compound & space group & method & result \\
\hline
CsRb$_{2}$PuF$_{6}$ & #14 & HSE06 & computed least direct gap 3.29 eV \\
Sr$_{4}$Ti$_{5}$Si$_{4}$O$_{22}$ & #12 & r2SCAN & elastic constant (C46) 4.9 GPa \\
Rb2KNpF8 & I-4m2 & r2SCAN & net magnetic moment 0.17 μB/atom \\
Mo$_{3}$Al$_{2}$Ge$_{4}$ & #5 & r2SCAN & interband ε2 (0.5 eV) 26; interband ε2 (0.75 eV) 12; interband ε2 (1 eV) 7.6; interband ε2 (1.25 eV) 11; interband ε2 (1.5 eV) 19; interband ε2 (2 eV) 19 \\
BaAgGa$_{11}$ & #12 & r2SCAN & plasma frequency 5.86 eV; rms Fermi velocity 8.84 ×10⁵ m/s; resistivity times mean free path 13.5 ×10⁻¹⁶ Ω m²; lowest plasma frequency 5.09 eV; highest plasma frequency 6.40 eV; resistivity times mean free path along best axis 11.4 ×10⁻¹⁶ Ω m² \\
C14H13BrN2O2S & P-1 & r2SCAN+rVV10 & hole mass (at 20° from [1−10]) 5.6 m_e; hole mass (at 10° from [01−1]) 9.5 m_e \\
Hf2Pt3 & I4/mmm & r2SCAN & formation energy -1.18 eV/atom \\
Hf$_{2}$Ti$_{4}$N$_{3}$S$_{3}$ & #15 & r2SCAN & resistivity times mean free path along worst axis 27.4 ×10⁻¹⁶ Ω m² \\
AgPt(SO$_{4}$)$_{2}$ & #12 & r2SCAN & energy above hull 22 meV/atom; cohesive energy 4.10 eV/atom; density 5.21 g/cm³; formation energy with spin-orbit coupling -1.002 eV/atom \\
ScMgPd & #107 & r2SCAN & resistivity times mean free path along worst axis 51.1 ×10⁻¹⁶ Ω m² \\
CoNiAs & #62 & r2SCAN & nearest neighbours (Co–As) 2.21 Å; nearest neighbours (Ni–As) 2.37 Å \\
Ba$_{2}$CdTe$_{2}$F$_{2}$ & #115 & r2SCAN+rVV10 & mean Bader charge (Ba) 1.57 e; mean Bader charge (Cd) 0.56 e; mean Bader charge (Te) -0.99 e; mean Bader charge (F) -0.86 e \\